Computed values

crystal, space group, theory, result
Nb2Rh5Pt5, C2/m, DFT-r2SCAN, shortest Nb–Rh bond length 2.67 Å; shortest Rh–Pt bond length 2.69 Å; nearest-neighbour spacing d(Pt–Pt) 2.72 Å; nearest-neighbour spacing d(Rh–Rh) 2.73 Å
NiPtO4, "Cmmm, orthorhombic", r2SCAN+U, logarithmic derivative of the magnetic moment with respect to volume 0.55; bulk modulus B 175 GPa
Li2Sc2USe6, "C2/m, monoclinic", DFT-r2SCAN, conduction-band effective mass 4.70 mₑ
CaMg3Si3O10, "P-1, triclinic", DFT-HSE06, "calculated smallest direct band-gap energy E_g,dir 5.43 eV; calculated energy gap including spin-orbit interaction 5.38 eV"
Zr2PdPt, "Pmn21, orthorhombic", DFT-r2SCAN, bare conduction-electron plasma energy E_p 3.03 eV; smallest principal Drude plasma energy ħω_p 2.77 eV; energy of the lowest-lying plasmon 14.35 eV; opaque-surface solar absorptance α_sol 45 %; daylight transmission at 10 nm thickness 27 %; spectral width of the hyperbolic regime 0.00 eV
NbFe2, "Fd-3m, cubic", DFT-r2SCAN, per-atom electron population of the occupied Nb(4d) states 4.3; band center ε_4d − E_F of occupied Nb states -2.25 eV; per-atom electron population of the occupied Fe(3d) states 6.7; band center ε_3d − E_F of occupied Fe states -2.66 eV
Cs2Eu(CO3)2, "R-3m, rhombohedral", DFT-r2SCAN, effective DOS N_v (T = 300 K) 2.8e+21 cm^-3; valence-band separation E_v1 − E_v2 within the VBM spin channel 0.00 eV
YSc3Rh, "Pmmn, orthorhombic", DFT-r2SCAN, real part of the dielectric function at 633 nm -0.21; imaginary permittivity ε″ at 633 nm 18